DFT results

* orthorhombic BeBaS2 [Ama2]: r²SCAN me* along a 0.66 m_0, effective electron mass in the b direction 1.8 m_0, electron effective mass along [001] 3.3 m_0
* LaNi4P2 [P42/mnm]: r²SCAN reflectivity at 450 nm 39 %, reflectivity at 550 nm 47 %, reflectivity at 633 nm 52 %, reflectivity at 650 nm 52 %
* orthorhombic Ga4FeLa [Pmma]: r²SCAN average QTAIM atomic volume of La 22.5 Å³, average QTAIM atomic volume of Fe 14.4 Å³, average QTAIM atomic volume of Ga 18.4 Å³
* tetragonal Pt6BaSb4 [I-42m]: r²SCAN ε2^inter(3 eV) 13, ε2^inter(5 eV) 6.9
* Heusler Cu2TiIn [Fm-3m]: r²SCAN average QTAIM atomic volume of Cu 15.3 Å³, average QTAIM atomic volume of Ti 11.0 Å³, average QTAIM atomic volume of In 18.0 Å³
* orthorhombic SnIn3Ca [Cmcm]: r²SCAN ε2^inter(3 eV) 13, ε2^inter(5 eV) 3.2
* CoPt4 [R-3m]: r²SCAN ⟨q_Bader⟩(Co) 0.56 e, ⟨q_Bader⟩(Pt) -0.14 e
* La2MgGa3 [Fmmm]: r²SCAN Ga–Ga nearest-neighbor distance 2.53 Å, nearest-neighbour Mg–Ga distance 2.67 Å, nearest-neighbour La–Ga distance 3.28 Å, nearest-neighbour La–Mg distance 3.36 Å